Computed values

## BaAc6Sb4Te2Se (I4/mmm)
r2SCAN+rVV10 results
net spin moment: 0.00 Bohr magnetons per atom

## Zr4Ta9C11 (P1), isolated Cu solute atom
DFT-r2SCAN results
E_sol(Cu): 2.76 eV
dissolution energy of copper at saturation: 2.76 eV
Cu solute misfit volume ΔV: 8.0 Å3
heat of solution at saturation minus that from the element: 0.00 eV

## TmFe2Si2(001) surface (I4/mmm)
RPBE results
remark: relaxed again to a c axis 8% shorter than its try's
adsorption energy of atomic hydrogen at the GGA-RPBE level: -0.20 eV
CH3 adsorption energy using the revised PBE functional of Hammer, Hansen and Nørskov: 0.48 eV
RPBE-calculated ΔE_ads(H) − ΔE_ads(CH3): -0.68 eV

## KCa3Ni3Ru6P9 (Fmmm)
DFT-r2SCAN results
density: 5.33 g/cm3
decomposition energy ΔE_d (compound minus competing phases): 27 meV/atom
cohesive energy (E_coh): 4.93 eV per atom
DOS at the Fermi level: 0.39 per eV per atom

## Ga16BiAs15(10-10) surface (P3m1)
DFT-r2SCAN results
surface energy σ: 0.55 J m-2

## FeRuP (P-62m)
DFT-r2SCAN results
density: 8.14 g/cm3
cohesive energy (E_coh): 5.19 eV per atom
DOS at the Fermi level: 0.362 per eV per atom

## Y2BeO4 (Pnma), La-for-Be substitution
the study of a defect in HSE06 (in r2SCAN's lattice) results
defect acceptor ionization energy E_A − E_V calculated with HSE06: 4.81 eV

## In4Al5Sb9 (I-4m2)
r2SCAN+rVV10 results
hydrogenic donor ionization energy E_D: 5.8 meV
hydrogenic donor radius: 93.6 Å
total (electronic + ionic) dielectric constant ε_0 for screening of a point charge: 13.4

## Ca9Lu2O12 (C2/m)
DFT-HSE06 results
net spin moment: 0.00 Bohr magnetons per atom

## PbRh4O8 (R-3m)
DFT-r2SCAN results
V/N: 14.4 Å^3/atom

## tetragonal thallium indium diselenide (I4/mcm)
DFT-HSE06 results
calculated bandgap energy: 1.11 eV
observed: band gap = 1.22 eV (single crystal, 300 K, indirect)

## Ba2TaO4 (I4/mmm)
DFT-r2SCAN results
formation enthalpy: -3.05 eV per atom

## SbSe2 (C2/m)
r2SCAN+rVV10 results
formation enthalpy: -0.24 eV per atom

## CaLaPd6 (P4/mmm), C interstitial
BEEF-vdW results
change in total magnetization of the cell upon insertion of one C atom: 0.00 μ_B

## Ag7Hg4AlSn3TcTe8Se8 (P1)
r2SCAN+rVV10 results
net spin moment: 0.16 Bohr magnetons per atom

## KNbTe2 (P-6m2)
r2SCAN+rVV10 results
V/N: 27.8 Å^3/atom